First-principles data

GGA-PBEsol predicts that Ta2Nb2Ni5 (Immm) (remark: without LO-TO splitting) has a top zone-centre optical mode of 243 cm^-1. EAM (force field) gives TaPt2Ni (I4/mmm) (remark: doubtful: it relaxed to a cell whose proportions differ from the given one's by over 8%) a VRH shear modulus G of 49.92 GPa, a Hill-averaged Young's modulus of 138.9 GPa, an energy difference ΔE with respect to the Pmmn phase of 9.22 meV/atom, a Poisson's ratio from the Hill-averaged bulk and shear moduli of 0.391, an aggregate compressional wave velocity VP of 3.931 km/s and a polycrystalline shear wave velocity of 1.661 km/s. GGA-PBEsol gives monoclinic ScLa5Sb6 (C2/m, no. 12) an atomic volume of 32.0 Å^3/atom. GGA-PBEsol predicts that Sc3Pd2Cu (P-3m1) (on the lattice of Sc3Au2Cu) has a density of states N(E) averaged over approximately EF ± 0.4 eV of 0.772 states/eV per atom, a VRH shear modulus G of 34.39 GPa, a Hill-averaged Young's modulus of 91.33 GPa, an elastic modulus C11 of 137.7 GPa, an elastic modulus C12 of 66.53 GPa and an elastic modulus C13 of 62.16 GPa. r²SCAN predicts that tetragonal WZrGe (I4/mmm, no. 139) has an atomic volume of 17.8 Å^3/atom. r²SCAN predicts that rhombohedral Rh2MnMg (R-3m, no. 166) has a net magnetization of 0.00 Bohr magnetons per atom. r²SCAN gives hexagonal Al2InAgO4 (P-6m2, no. 187) a theoretical density of 6.223 g cm⁻³, a mean nearest-neighbour distance of 1.988 Å, a lattice constant a of 2.889 Å, a unit-cell parameter c of 12.58 Å and a mean distance between the indium site and the 2 closest atoms of 2.265 Å. PET-OMat-S (machine-learned potential) gives cubic NbCsCl6 (F-43m, no. 216) a ΔEf of -1.71 eV/atom.